Simulation summary

formula; system; functional; remark; nuclear quadrupole coupling constant C_Q of ¹⁷O [MHz]
InGaZnO4 (amorphous, low density, 4.75 g/cm³); O atom (bonded to 1 In, 1 Ga and 2 Zn at 1.90 to 2.17 Å), defect-free, quenched sample 8; HSE06 on r²SCAN geometries; "such values missed their lab check; a learned potential made the glass; the sign means little, as η is near 1"; -2.47